Calculated properties

* cubic Co (cobalt) [No. 225]: GGA-PBEsol (remark: doubtful) bulk modulus 253 GPa [experiment: bulk modulus 187 GPa (fcc)]
* monoclinic Sn6SSe3Te2 [No. 6]: PET-OMAD-S (machine-learned potential) bulk modulus 46 GPa
* monoclinic Ga5AlAs6 [No. 8]: PET-OMAD-S (machine-learned potential) bulk modulus 66 GPa
* GeSb7 [R3m]: MACE-MPA-0 (machine-learned potential) bulk modulus 35 GPa
* orthorhombic ScPb2TaO6 [No. 38]: SevenNet-l3i5 (machine-learned potential) bulk modulus 100 GPa
* Hg5Se2Te3 [Cm]: SevenNet-0 (machine-learned potential) bulk modulus 35 GPa
* rhombohedral InBP2 [No. 160]: MACE-MPA-0 (machine-learned potential) bulk modulus 72 GPa
* orthorhombic GaAlAsSb [No. 24]: LDA bulk modulus 64 GPa
* cubic BaSrZr2O6 [No. 225]: GGA-PBEsol bulk modulus 164 GPa
* monoclinic YInB2N4 [No. 8]: GGA-PBE bulk modulus 84 GPa
* CsCl-type CdAg: r2SCAN+rVV10 bulk modulus 96 GPa
* trigonal MnTiAsP [No. 156]: MACE-MPA-0 (machine-learned potential) bulk modulus 62 GPa
* Sn2Si3CGe4 [R3m]: PET-OMAD-S (machine-learned potential) bulk modulus 75 GPa
* Zn2HfGeO6 [R3]: SevenNet-l3i5 (machine-learned potential) bulk modulus 190 GPa
* Cu2HgSiSe4 [I-4]: MACE-MPA-0+D3(BJ) (machine-learned potential) bulk modulus 65 GPa
* monoclinic Sc2YN3 [No. 12]: PET-OMAD-S (machine-learned potential) bulk modulus 188 GPa